compound	space group	functional	bulk modulus [GPa]
La₁₆VCu₁₅Sb₃₂	I4̄2m	r²SCAN+rVV10	73
CaLa₄N₄	I4/m	r²SCAN+rVV10	84
Ag7Cu(P2O7)4	C2	r²SCAN	86
CrPd₅PtTe₂	I4mm	r²SCAN	123
NaZn2GaSe4	I-42m	r²SCAN+rVV10	53
Ta₁₁Ru₄	P4₂/mnm	GGA-PBEsol	247
LiCu₂P₂	I4/mmm	r²SCAN	100
Y₃NiSi₃	Imm2	r²SCAN	96
Ti4CrBi2	I4/mcm	r²SCAN	72
SrMg₅P₄	P3̄m1	r²SCAN	62
tetragonal dimanganese boride	-	r²SCAN	218
platinum cobalt oxide delafossite	-	r²SCAN+rVV10	273
Ta2MoO6	P-31m	r²SCAN+U	192
LiNbO3-type PbZnO₃	R3c	r²SCAN+rVV10	154
Cd2TeSe	P-4m2	r²SCAN+rVV10	48
AgScP₂Se₆	P3̄1c	r²SCAN+D4	27
Ti₈Sn	Cmcm	r²SCAN+rVV10	112
Ni₆AlGe	P4/mmm	r²SCAN	209
Ag₂CrF₈	P1̄	r²SCAN	65
Sr2PdSn6	P-3m1	r²SCAN	50
GdAuAl₂	Cmcm	r²SCAN	101
ThCCl	C2/m	r²SCAN+D4	38
AgZn3GaS5	P1	r²SCAN+rVV10	77
Y₄RhAl	F4̄3m	r²SCAN	66